Computed values

## InAlS3 (R-3), v_In^0 defect, 30-site supercell
DFT (LDA) results
calculated largest gap near E_F: 0.844 eV
calculated energy of the lowest unoccupied state relative to the highest occupied state: 0.000 eV

## orthorhombic barium metaplumbate
PBE0 results
calculated largest gap near E_F: 1.183 eV
calculated energy of the lowest unoccupied state relative to the highest occupied state: 1.183 eV

## lanthanum dititanate (La2Ti2O7) (Cmc21), In_Ti defect (site 2 of 2), 1 out of 8
DFT-HSE06 results
calculated largest gap near E_F: 2.568 eV
calculated energy of the lowest unoccupied state relative to the highest occupied state: 1.855 eV
cell spin magnetic moment: 1 Bohr magnetons
highest spin moment of any atom: 0.533 Bohr magnetons
lab value: undoped La2Ti2O7 (monoclinic perovskite, P21): band gap = 3.8 eV

## K2HgO2 (I4/mmm)
DFT-PBEsol results
calculated largest gap near E_F: 2.164 eV
calculated energy of the lowest unoccupied state relative to the highest occupied state: 2.164 eV